Computed values

formula, case, functional, remark, "Si 2p CEBE (zero at EF, scale calibrated to one measured line) [eV]"
amorphous SiO2 layer between (001)-oriented TiN electrodes with an additional 1.7 oxygen atoms per square nanometre, Si atom (bonded to 1 H at 1.50 Å and 3 O at 1.60 to 1.71 Å; bonded to the added H; 2.6 Å into the amorphous SiO2 from the electrode's outer plane) at H on O's site (2.0 Å into the amorphous SiO2 from the electrode's outer plane) in a stack, r²SCAN ΔSCF, atoms' shifts narrowly missed their lab check; one small model of the interface; the oxide's binding energies are probably too high, 102.93